1. In<sub>3</sub>AuO<sub>6</sub> (P-1, #2): DFT-r2SCAN crystallographic density D<sub>x</sub> 8.563 g/cm³, average nearest-neighbor distance 2.070 Å, lattice constant a 3.349 Å, unit cell dimension b 5.414 Å, cell length c 6.964 Å, average distance from In to its 6 nearest neighbors 2.217 Å
2. CsZnAs (P-6m2, #187): DFT-HSE06 crystallographic density D<sub>x</sub> 4.864 g/cm³, average nearest-neighbor distance 2.927 Å, lattice constant a 4.276 Å, cell length c 5.891 Å, mean bond length between the Cs site and its 12 nearest neighbours 3.843 Å
3. CdGa<sub>2</sub>Te<sub>2</sub>Se<sub>2</sub> (C2, #5): DFT-PBEsol crystallographic density D<sub>x</sub> 5.562 g/cm³, average nearest-neighbor distance 2.521 Å, lattice constant a 8.261 Å, unit cell dimension b 11.18 Å, cell length c 5.894 Å, angle β between the conventional lattice vectors a and c 133.2 deg
4. In<sub>3</sub>TeS<sub>2</sub> (C2/m, #12): r2SCAN+D3(BJ) crystallographic density D<sub>x</sub> 4.924 g/cm³, average nearest-neighbor distance 2.582 Å, lattice constant a 6.937 Å, unit cell dimension b 12.05 Å, cell length c 8.844 Å, angle β between the conventional lattice vectors a and c 102.0 deg
5. SrMgO<sub>4</sub> (C2, #5): DFT-r2SCAN crystallographic density D<sub>x</sub> 3.979 g/cm³, average nearest-neighbor distance 1.762 Å, lattice constant a 6.528 Å, unit cell dimension b 3.783 Å, cell length c 6.671 Å, angle β between the conventional lattice vectors a and c 116.9 deg
6. CaFeOTe (P2<sub>1</sub>/m, #11): DFT-r2SCAN crystallographic density D<sub>x</sub> 4.867 g/cm³, average nearest-neighbor distance 2.295 Å, lattice constant a 4.080 Å, unit cell dimension b 6.141 Å, cell length c 6.834 Å, angle β between the conventional lattice vectors a and c 107.4 deg
7. YCuOS (P4/nmm, #129): DFT-PBEsol crystallographic density D<sub>x</sub> 5.685 g/cm³, average nearest-neighbor distance 2.290 Å, lattice constant a 3.781 Å, cell length c 8.193 Å, mean bond length between the S site and its 4 nearest neighbours 2.373 Å
8. MgTeO<sub>4</sub> (I-4, #82): DFT-HSE06 crystallographic density D<sub>x</sub> 2.642 g/cm³, average nearest-neighbor distance 1.819 Å, lattice constant a 5.736 Å, cell length c 8.249 Å, mean bond length between the Te site and its 4 nearest neighbours 1.796 Å
9. ZrVGa (P4/nmm, #129): DFT-r2SCAN crystallographic density D<sub>x</sub> 6.824 g/cm³, average nearest-neighbor distance 2.670 Å, lattice constant a 3.741 Å, cell length c 7.367 Å, mean bond length between the Ga site and its 9 nearest neighbours 2.715 Å
10. Ag<sub>5</sub>Cu<sub>4</sub> (I4/mmm, #139): DFT-r2SCAN crystallographic density D<sub>x</sub> 9.918 g/cm³, average nearest-neighbor distance 2.663 Å, cell length c 3.646 Å
11. KNa2Sb (R3m): DFT-r2SCAN crystallographic density D<sub>x</sub> 2.314 g/cm³, average nearest-neighbor distance 3.197 Å, lattice constant a 5.351 Å, cell length c 17.95 Å, mean bond length between the Sb site and its 10 nearest neighbours 3.430 Å
12. BaYAgS3 (Cmcm): DFT-r2SCAN crystallographic density D<sub>x</sub> 4.879 g/cm³, average nearest-neighbor distance 2.654 Å, lattice constant a 4.127 Å, unit cell dimension b 13.72 Å, cell length c 10.35 Å, mean first-shell distance at the S site 2.759 Å
13. antimony monohydride (P2<sub>1</sub>/m, #11): rev-vdW-DF2 crystallographic density D<sub>x</sub> 4.776 g/cm³, average nearest-neighbor distance 1.731 Å, unit cell dimension b 4.399 Å, angle β between the conventional lattice vectors a and c 115.4 deg, mean first-shell distance at the Sb site 1.731 Å
14. BaSr<sub>2</sub>SnC (P4/mmm, #123): DFT-r2SCAN crystallographic density D<sub>x</sub> 4.626 g/cm³, average nearest-neighbor distance 2.896 Å, lattice constant a 5.573 Å, cell length c 5.123 Å, mean bond length between the C site and its 6 nearest neighbours 2.712 Å
15. CdTa<sub>3</sub>B<sub>8</sub> (P6/mmm, #191): DFT-r2SCAN (remark: doubtful) crystallographic density D<sub>x</sub> 10.19 g/cm³, cell length c 14.82 Å, mean bond length between the Cd site and its 12 nearest neighbours 3.026 Å
16. Ni<sub>2</sub>SnPbO<sub>6</sub> (R3, #146): DFT-r2SCAN crystallographic density D<sub>x</sub> 7.803 g/cm³, average nearest-neighbor distance 2.052 Å, lattice constant a 5.328 Å, cell length c 14.00 Å, average distance from Sn to its 6 nearest neighbors 2.091 Å, average distance from Pb to its 6 nearest neighbors 2.213 Å
17. CuPSe (Pmn2<sub>1</sub>, #31): DFT-r2SCAN crystallographic density D<sub>x</sub> 5.428 g/cm³, average nearest-neighbor distance 2.257 Å, lattice constant a 3.600 Å, unit cell dimension b 5.032 Å, cell length c 5.860 Å, mean bond length between the Cu site and its 6 nearest neighbours 2.497 Å
18. anatase-type zirconium dioxide: DFT-r2SCAN crystallographic density D<sub>x</sub> 4.750 g/cm³, average nearest-neighbor distance 2.073 Å, lattice constant a 4.014 Å, cell length c 10.70 Å, shortest interatomic distance involving Zr 2.073 Å [experiment: ZrO2 (baddeleyite, P21/c): density = 5.82 g/cm³ (measured specific gravity, natural mineral)]
19. NbIrGe (P-6m2, #187): DFT-r2SCAN crystallographic density D<sub>x</sub> 12.85 g/cm³, average nearest-neighbor distance 2.617 Å, lattice constant a 4.311 Å, cell length c 2.873 Å, mean bond length between the Nb site and its 14 nearest neighbours 2.874 Å
20. ordered SnS<sub>0.2</sub>Se<sub>0.8</sub> (I4/mmm, #139): DFT-PBEsol crystallographic density D<sub>x</sub> 6.076 g/cm³, average nearest-neighbor distance 2.922 Å, lattice constant a 4.175 Å, cell length c 29.52 Å, mean bond length between the Sn site and its 6 nearest neighbours 2.952 Å
21. LiF<sub>2</sub> (P-1, #2): DFT-PBEsol crystallographic density D<sub>x</sub> 2.235 g/cm³, average nearest-neighbor distance 1.737 Å, lattice constant a 3.209 Å, unit cell dimension b 3.245 Å, cell length c 7.392 Å, mean first-shell distance at the F site 1.893 Å
22. β-magnesium silicide, (110) biaxial strain, ε = +3%: DFT-r2SCAN crystallographic density D<sub>x</sub> 1.916 g/cm³, average nearest-neighbor distance 2.752 Å, shortest Mg–X distance (X in the first shell) 2.752 Å, longest Mg–X distance (X = first-shell neighbor) 2.818 Å, ε<sub>⊥</sub> (normal to the (110) plane) -1.103 % [experiment: unstrained Mg2Si (antifluorite, Fm-3m): density = 1.99 g/cm³]
23. ordered InP<sub>0.8</sub>As<sub>0.2</sub> (R3m, #160): DFT-r2SCAN crystallographic density D<sub>x</sub> 4.882 g/cm³, average nearest-neighbor distance 2.565 Å, lattice constant a 4.205 Å, cell length c 51.51 Å, mean bond length between the In site and its 4 nearest neighbours 2.575 Å
24. Mg<sub>2</sub>ZnO<sub>3</sub> (Immm, #71): DFT-HSE06 crystallographic density D<sub>x</sub> 4.741 g/cm³, average nearest-neighbor distance 2.099 Å, lattice constant a 2.993 Å, unit cell dimension b 4.226 Å, cell length c 8.971 Å, mean bond length between the Mg site and its 6 nearest neighbours 2.106 Å